{"compound": "orthorhombic Ti-Ag-Ga compound TiAgGa", "space_group": "No. 38", "method": "GGA-PBEsol", "λ": 0.552, "electron mean free path at 300 K [nm]": 3.536}
{"compound": "orthorhombic Hf-Zr compound Hf3Zr", "space_group": "No. 25", "system": "cell parameters taken from Sc3Zr", "method": "r²SCAN", "λ": 0.446, "electron mean free path at 300 K [nm]": 4.267}
{"compound": "Ta2Al", "space_group": "Fmmm", "system": "on the lattice of Mo2Al", "method": "r²SCAN", "λ": 0.607, "electron mean free path at 300 K [nm]": 5.046}
{"compound": "cubic Hf-Li-Ga compound Hf2LiGa", "space_group": "No. 225", "method": "r²SCAN", "λ": 0.263, "electron mean free path at 300 K [nm]": 6.821}